Simulation summary

Y2SbSe (space group Pmmn)
functional: r2SCAN+rVV10
occupation n_4d per Y atom: 2.1
occupation n_5s per Sb atom: 1.5
EF-referenced center of mass of the occupied Sb 5s partial DOS: -10.01 eV
occupation n_5p per Sb atom: 3.9
EF-referenced center of mass of the occupied Sb 5p partial DOS: -3.06 eV
occupation n_4p per Se atom: 4.6

YSc2In3 (space group P4/mmm, tetragonal)
functional: r²SCAN
occupation n_4d per Y atom: 2.2
EF-referenced center of mass of the occupied Y 4d partial DOS: -2.02 eV
occupation n_3d per Sc atom: 1.9
EF-referenced center of mass of the occupied Sc 3d partial DOS: -1.72 eV
occupation n_5s per In atom: 1.2
EF-referenced center of mass of the occupied In 5s partial DOS: -6.10 eV